Crystal	Theory	Quantum tunnelling correction factor at 100 °C from the Eckart model for the highest transition state	Quantum tunnelling correction factor at 200 °C from the Eckart model for the highest transition state	Quantum tunnelling correction factor at 300 °C from the Eckart model for the highest transition state	Quantum tunnelling correction factor at 400 °C from the Eckart model for the highest transition state
metathesis reaction RhCl(PF₃)₂ + Zn(C₂H₅)₂ → Rh(C₂H₅)(PF₃)₂ + Zn(C₂H₅)Cl in the gas phase	ωB97M-V//ωB97X-D3(BJ)	1	1	1	1
gas-phase conversion of SiHCl₃ to SiCl₃OOH via protonolysis by H₂O₂ with release of H₂	ωB97M-V//ωB97X-D3(BJ)	4.6	2.3	1.7	1.5
vapor-phase conversion of WF₆ to W((CH₃)₃CNH)F₅ by protonolysis with (CH₃)₃CNH₂ (byproduct HF)	ωB97M-V//ωB97X-D3(BJ)	1	1	1	1
gas-phase conversion of NbBr₅ to NbBr₄Cl via protonolysis by HCl with release of HBr	ωB97M-V//ωB97X-D3(BJ)	1.3	1.2	1.1	1.1